Simulation summary

Task: estimate the PBEsol on HSE06 geometries result for Al on Zr's site next to Ti on Hf's site in HfZrO4 (Pc) (polar orthorhombic phase, Hf and Zr in alternate (001) planes, charge -2, spin 1/2, about C1 symmetry, nucleus: O with 1 Ti at 2.02 Å and 2 Zr at 2.03 to 2.15 Å, 2.02 Å from the atom with the most spin).
Answer: isotropic ¹⁷O hyperfine constant A_iso 3.88 MHz, ¹⁷O dipolar hyperfine coupling T (A∥ = a_iso + 2T) -0.46 MHz, e²qQ/h for ¹⁷O 1.37 MHz and Voronoi spin population of the atom 0.005 electrons

Task: estimate the HSE06 hybrid DFT result for the (Ti(Mg) + V(O)) complex in MgO (charge -1, spin 3/2, about C4v symmetry, nucleus: O with 5 Mg at 2.07 to 2.09 Å and 1 Ti at 2.36 Å, 2.36 Å from the atom with the most spin).
Answer: isotropic ¹⁷O hyperfine constant A_iso 0.58 MHz, ¹⁷O dipolar hyperfine coupling T (A∥ = a_iso + 2T) 0.15 MHz, e²qQ/h for ¹⁷O -0.14 MHz, η_EFG 0.00 and Voronoi spin population of the atom 0.022 electrons

Task: estimate the PBEsol on HSE06 geometries result for S on O's site next to W on Hf's site in monoclinic HfO2 (P21/c) (charge +1, spin 1/2, on the O site with 4 Hf at a mean 2.20 Å, about C1 symmetry, nucleus: O with 1 W at 1.86 Å and 2 Hf at 2.12 to 2.21 Å, 1.86 Å from the atom with the most spin).
Answer: isotropic ¹⁷O hyperfine constant A_iso 2.59 MHz, ¹⁷O dipolar hyperfine coupling T (A∥ = a_iso + 2T) -6.72 MHz, e²qQ/h for ¹⁷O 2.22 MHz and Voronoi spin population of the atom 0.046 electrons

Task: estimate the r2SCAN on HSE06 geometries result for the (Ga(Zr) + N(O)) complex in monoclinic ZrO₂ (charge +1, spin 1/2, on the O site with 3 Zr at a mean 2.09 Å, about C1 symmetry, nucleus: O with 1 N at 1.38 Å and 3 Zr at 2.18 to 2.38 Å, 1.38 Å from the atom with the most spin) (remark: this charge is never the stable one; in a test radical the isotropic part was over 25% off the all-electron value).
Answer: isotropic ¹⁷O hyperfine constant A_iso -25.7 MHz and ¹⁷O dipolar hyperfine coupling T (A∥ = a_iso + 2T) -26.4 MHz

Task: estimate the DD-PBE0 on HSE06 geometries result for the point defect Cu(Hf) in hafnon (HfSiO₄) (charge -2, spin 1/2, about C2v symmetry, nucleus: O with 1 Si at 1.61 Å, 1 Cu at 2.11 Å and 1 Hf at 2.17 Å, 2.11 Å from the atom with the most spin, mean of 2 alike).
Answer: isotropic ¹⁷O hyperfine constant A_iso -32.8 MHz, ¹⁷O dipolar hyperfine coupling T (A∥ = a_iso + 2T) -5.12 MHz and Voronoi spin population of the atom 0.026 electrons

Q: What does PBEsol on HSE06 geometries give for Li on Ga's site next to Zn on Ga's site in β-Ga2O3 (C2/m) (charge 0, spin 1/2, on the Ga site with 4 O at a mean 1.84 Å and the Ga site with 4 O at a mean 1.84 Å, about C1 symmetry, nucleus: O with 2 Ga at 1.87 to 1.98 Å and 1 Li at 1.93 Å, with the most spin)?
A: The isotropic ¹⁷O hyperfine constant A_iso is -49.2 MHz, the ¹⁷O dipolar hyperfine coupling T (A∥ = a_iso + 2T) is -82.5 MHz, the e²qQ/h for ¹⁷O is -5.75 MHz and the Voronoi spin population of the atom is 0.532 electrons.

Q: What does PBEsol on HSE06 geometries give for the point defect Ru(Ti) in antiferrodistortive SrTiO₃ (charge 0, spin 1, about C1 symmetry, nucleus: O with 1 Ti at 1.92 Å, 1 Ru at 1.99 Å and 2 Sr at 2.66 Å, 1.99 Å from the atom with the most spin) (remark: some of the distortion may be the host's own)?
A: The isotropic ¹⁷O hyperfine constant A_iso is -0.03 MHz, the ¹⁷O dipolar hyperfine coupling T (A∥ = a_iso + 2T) is -3.42 MHz, the e²qQ/h for ¹⁷O is -3.69 MHz and the Voronoi spin population of the atom is 0.048 electrons.

Task: estimate the r2SCAN on HSE06 geometries result for the (Ca(Al) + Zr(Al)) complex in sapphire (Al₂O₃) (charge +2, spin 1, about C1 symmetry, nucleus: O with 3 Al at 1.87 to 1.94 Å, 1 O at 2.13 Å and 1 Ca at 2.14 Å, 2.13 Å from the atom with the most spin) (remark: in a test radical the isotropic part was over 25% off the all-electron value).
Answer: isotropic ¹⁷O hyperfine constant A_iso -41.3 MHz and ¹⁷O dipolar hyperfine coupling T (A∥ = a_iso + 2T) -34.5 MHz

Task: estimate the PBEsol on HSE06 geometries result for the (N(O) + V(O)) complex in ZrSiO₄ (I4₁/amd, no. 141) (charge +2, spin 1/2, about Cs symmetry, nucleus: O with 1 Si at 1.63 Å and 2 Zr at 2.15 to 2.21 Å, 2.97 Å from the atom with the most spin, mean of 2 alike).
Answer: isotropic ¹⁷O hyperfine constant A_iso -1.26 MHz, ¹⁷O dipolar hyperfine coupling T (A∥ = a_iso + 2T) -1.58 MHz and Voronoi spin population of the atom 0.008 electrons

Q: What does HSE06 hybrid DFT give for F on O's site next to N on O's site in cubic Y2O3 (Ia-3) (charge -1, spin 1/2, about C1 symmetry, nucleus: O with 4 Y at 2.21 to 2.30 Å, 4.56 Å from the atom with the most spin) (remark: this charge is never the stable one)?
A: The isotropic ¹⁷O hyperfine constant A_iso is -15.8 MHz, the ¹⁷O dipolar hyperfine coupling T (A∥ = a_iso + 2T) is -3.53 MHz, the Voronoi spin population of the atom is 0.068 electrons, the atomic s spin population ρs (PAW sphere) is 0.002 electrons and the PAW-sphere p spin population of the atom is 0.014 electrons.

Q: What does HSE06 hybrid DFT give for the point defect Co(Ti) in anatase (TiO₂) (charge -2, spin 3/2, about C2 symmetry, nucleus: O with 2 Ti at 1.83 to 1.92 Å and 1 Co at 2.02 Å, 2.02 Å from the atom with the most spin, mean of 2 alike)?
A: The isotropic ¹⁷O hyperfine constant A_iso is -14.2 MHz, the ¹⁷O dipolar hyperfine coupling T (A∥ = a_iso + 2T) is -1.61 MHz, the e²qQ/h for ¹⁷O is -0.94 MHz, the η_EFG is 0.31, the Voronoi spin population of the atom is 0.031 electrons and the atomic s spin population ρs (PAW sphere) is 0.005 electrons.

Task: estimate the PBEsol on HSE06 geometries result for vanadium replacing In in bixbyite In₂O₃ (charge +1, spin 1/2, on the In site with 6 O at a mean 2.19 Å, about C2 symmetry, nucleus: O with 1 V at 1.88 Å and 3 In at 2.26 to 2.38 Å, 1.88 Å from the atom with the most spin, mean of 2 alike).
Answer: isotropic ¹⁷O hyperfine constant A_iso 1.14 MHz, ¹⁷O dipolar hyperfine coupling T (A∥ = a_iso + 2T) -1.69 MHz, e²qQ/h for ¹⁷O -2.07 MHz and Voronoi spin population of the atom -0.022 electrons

Task: estimate the PBEsol on HSE06 geometries result for the point defect Ir(Sn) in rutile SnO₂ (charge +2, spin 1/2, about D2h symmetry, nucleus: O with 3 Sn at 2.05 to 2.08 Å, 3.8 Å from the atom with the most spin, mean of 4 alike).
Answer: isotropic ¹⁷O hyperfine constant A_iso -3.61 MHz, ¹⁷O dipolar hyperfine coupling T (A∥ = a_iso + 2T) -1.51 MHz, e²qQ/h for ¹⁷O 6.56 MHz and Voronoi spin population of the atom 0.009 electrons

Task: estimate the DD-PBE0 on HSE06 geometries result for the (Hf(Si) + S(O)) complex in quartz (SiO₂) (P3₂21, no. 154) (charge +3, spin 1/2, about C1 symmetry, nucleus: O with 2 Si at 1.59 to 1.64 Å, 3.01 Å from the atom with the most spin).
Answer: isotropic ¹⁷O hyperfine constant A_iso -5.66 MHz, ¹⁷O dipolar hyperfine coupling T (A∥ = a_iso + 2T) -1.63 MHz, e²qQ/h for ¹⁷O -6.06 MHz and Voronoi spin population of the atom 0.010 electrons